We ran transition-state theory on HSE06-D3(BJ)//r2SCAN+rVV10 on HfCl4 adsorbed on a full inhibitor layer of trimethoxy(propyl)silane (bound by Si(nPr)(OMe)3 + H* → SiC5H13O2* + CH4O; 2.8 per nm²) on amorphous SiO2 with 4.1 OH/nm² (in-plane cell area 1.45 nm², pressure of the gas 10 Pa) (remark: not checked against measurements; one patch of a glass that a learned potential made; the slab has a lower form; with estimated vibrations) and found that its log10(equilibrium coverage) of the molecularly adsorbed species at 250 °C, as a fraction of sites and with reactions neglected is -5.8.
We ran r2SCAN+rVV10 on hexafluoroacetylacetone (enol) adsorbed on 4H-SiC(0001), with one H on each top Si atom (undissociated, 1.02 molecules/nm²) and found that its d_min(C_ads···H_surf), nonbonded is 2.77 Å.
We ran ωB97M-V/SMD//B3LYP-D4 on the intermediate in the aqueous oxidation of the Si-Si bond of SiH2F-SiH3 (a cluster model of silicon) by peracetic acid (3 further explicit waters, etchant at 1 mol/L, multistep oxidation; at this point: adduct) and found that its WBI of the Si–Si bond to the leaving group is 0.96, its intrinsic atomic orbital (IAO) charge on the Si center is 0.91 e, its IAO partial charge of the leaving silicon atom is 0.33 e and its WBI of the newly formed Si–O bond is 0.32.
When outward Cl diffusion at NiSi2(111) (Si-terminated) (2.0 Cl/nm², most stable site at 2.58–5.16 Å depth → most stable site at depth ≤ 2.58 Å) is calculated with BEEF-vdW + harmonic transition-state theory on rescaled rev-vdW-DF2 geometries and vibrations (remark: not checked against measurements; a whole plane shifted sideways, so it may depend on the slab's size), the base-10 logarithm of the rate constant in s⁻¹ at 200 °C is 9.8, the base-10 logarithm of the rate constant in s⁻¹ at 300 °C is 10.3 and the base-10 logarithm of the rate constant in s⁻¹ at 400 °C is 10.7.
When a surface Si atom (bonded to 4 Ti and 3 Si, and to Ge of the adsorbate; 0.1 Å below the adsorbate-free surface's top heavy atom; one of 2 alike) beside intact adsorbed GeH4 on bare TiSi2 (001) substrate (C54 phase) (areal coverage of 0.64 per square nanometer) is calculated with r2SCAN on r2SCAN+rVV10 geometries (remark: the thin slab distorts; the surface is metastable, as it has a lower form; partly dissociated, with a bond stretched by over 18%; at best metastable, as a reacted form is lower), the ground-state q_Bader(Si) is -0.53 e and the q_Bader(Si) with the core hole (hole charge included) is -1.09 e.
When Ruddlesden-Popper Ca3Ti2O7 ((001) film at 0% biaxial strain, space group Cmc21) is calculated with DFT (PBEsol) (remark: not checked against measurements), the lowest optical phonon frequency ω(Γ) for the 24-atom cell with no LO-TO correction is 103 cm⁻¹ and the frequency of the highest zone-center optical mode (24 atoms per cell, no LO/TO splitting) is 789 cm⁻¹.
When V_O with 2 added H near the a-HfO2/a-In2O3 interface (0.6 Å from interface 1 on the amorphous In2O3 side) is calculated with HSE06 hybrid DFT (remark: one site in one model; a lower structure may be missing; the passivant doesn't stay bonded at the defect; includes a wider rearrangement of the stack; not checked against measurements), the reaction energy for defect passivation using H2 molecules as source or sink of atoms, Fermi level at the middle of the amorphous In2O3 band gap (exothermic negative) is -5.76 eV.
We ran r2SCAN+rVV10 on the reaction N-H* + Ir(acac)3 → N-Ir(acac)2* + Hacac (first ligand exchange) on β-Si3N4(0001), surface coverage 6.0 NH2 nm⁻² and 6.0 NH nm⁻² (surface cell area 1.50 nm²) (remark: this method missed its lab check on barriers; a structure isn't fully relaxed) and found that its transition-state energy relative to the separated reactants is 0.89 eV.
When the gas-phase reaction WO2I2 → WOI2 + O is calculated with rev-vdW-DF2//PBE0-D3(BJ) (remark: not checked against measurements), the enthalpy of reaction at 298 K is 737.9 kJ mol⁻¹.
When Al(Me-amd)I2 adsorbed on Al/Co-terminated CoAl(110) (Me-amd: N,N'-dimethylacetamidinate) is calculated with rev-vdW-DF2 (remark: an adsorbate has partly split), the shortest Al–Co bond length between adsorbate and surface is 2.40 Å, the nearest-neighbour distance from adsorbate Al to surface Al is 2.85 Å, the shortest I–Co bond length between adsorbate and surface is 2.57 Å, the shortest I–Al bond length between adsorbate and surface is 3.08 Å, the Al–N bond distance in the adsorbate is 1.93 Å and the max. C-N bond length (adsorbate) is 1.45 Å.
We ran DD-RSH-CAM on a Cl dopant on a Te site in alpha-As2Te3 (C2/m) (Wyckoff letter i, multiplicity 4, bonded to 3 As, mean bond length 2.80 Å) (remark: this charge state isn't settled) and found that its dNN(Cl–As) at q = +1 is 2.57 Å and its magnitude of the Cl displacement from its lattice site for defect charge +1 is 0.27 Å.
When SiMe3(NMe2) adsorbed on bare monoclinic WO3(001) (undissociated, 0.92 molecules/nm²) is calculated with r2SCAN+rVV10, the E_def,surf is 0.45 eV, the distortion energy of the adsorbate, E_dist,ads is 0.38 eV, the ΔE_int of the deformed adsorbate and slab is -1.78 eV and the ΔEc,nl on adsorption (nonlocal dispersion term) is -0.66 eV.
When the reaction SiH3(NiPr2) → C6H16NSi* + H* (by C-H scission; SiH3(NiPr2) = (diisopropylamino)silane) on bare Mo(110) (1.12 nm² cell) is calculated with r2SCAN+rVV10 (remark: this method missed its lab check on barriers), the activation energy Ea referenced to the adsorbed state is 0.70 eV and the transition-state energy relative to the separated reactants is -2.59 eV.
We ran r2SCAN+rVV10 on rev-vdW-DF2 geometries on an ordered monolayer of the amine C4H11N (R-NH2 → RNH2*, R = butyl) on bare Ru(0001) (4.54 molecules per nm², 2 per cell) (remark: this kind of calculation missed its lab check; such changes were mostly too negative) and found that its work function change upon coating is -3.01 eV.
When the etch step (*Si)SiF3 + HCl(g) → *SiH + SiClF3(g) (HCl breaking the last Si-Si back bond; once the site has reacted with 2 HF) on Si(111), with one H on each top Si atom (1.15 nm² cell) is calculated with RPBE//r2SCAN+rVV10 (remark: not checked against measurements), the adsorption energy before reaction (negative if bound) is 0.00 eV and the ΔE_rxn (separated reactants → separated products, most favourable site found) is -1.52 eV.
When a loss peak (mostly the O-H stretch of OH bonded to two Al; the lower in wavenumber of 2 such) in the infrared difference spectrum (after less before, reacting groups only, field normal to the surface, 20 cm-1 line width) of the step O-H* + SiH3(NSi2H6) → O-SiH3* + disilazane on hydroxylated α-Al2O3(0001) (15.3 bridging OH/nm²) (1.4 nm² supercell) is calculated with r2SCAN+rVV10 (remark: such values missed their lab check in r2SCAN+rVV10; the product may have lower forms), the ω_harm is 3806 cm⁻¹.